DFT results

C4H12F4O2Se2Sn2 [P-1] by r2SCAN+D3(BJ) (remark: doubtful) -> conduction-band effective mass 1.61 m_0
cubic Co2 Ga1 Hf1 [Fm3̄m] by DFT-LDA -> average DOS within approximately ±0.4 eV of the Fermi level 0.759 states/eV per atom, highest spin magnetic moment among all atomic sites 0.000 μB
C5H6N2O5 [P-1] by G0W0+BSE -> Eb (lowest direct exciton) 2.071 eV, photon energy of the first optically allowed exciton resonance 4.115 eV, refractive index at 589 nm including excitonic effects 1.697
orthorhombic Si1 Ti1 [Cmmm], +0.5% uniaxial strain parallel to [001] by SG4 (remark: without LO-TO splitting) -> highest Γ-point phonon frequency 365 cm-1
trigonal C6 Ta3 Ti2 W1 [P3̄m1], +1% strain along [112̄0], no Poisson relaxation by vdW-DF3-opt1 -> average DOS within approximately ±0.4 eV of the Fermi level 0.335 states/eV per atom, E(ε) − E(0) 1.858 meV/atom, uniaxial stress (+ tensile, − compressive) 5.652 GPa
hexagonal Ga1 Ti1 Zn1 [P6₃/mmc] by HSE (remark: doubtful: it includes the strain energy of another functional's geometry) -> formation energy from the elements -0.4 eV per atom
monoclinic Cd1 I1 Sb1 [P2₁/m] by HISS -> calculated bandgap energy 0.9 eV
orthorhombic Ag1 In3 Ni1 Rh1 [Amm2] by r²SCAN -> average DOS within approximately ±0.2 eV of the Fermi level 0.409 states/eV per atom